At the r2SCAN with HSE06 band edges level, the point defect Mg_{Cu} in 2H-copper scandium oxide (growth conditions giving the lowest defect formation energy) (remark: further charges may be stable) shows a formation energy with Fermi level at valence band top (charge +1) of 0.99 eV, a formation energy with Fermi level at valence band top (charge 0) of 3.57 eV and a formation energy with Fermi level at valence band top (charge -1) of 6.10 eV.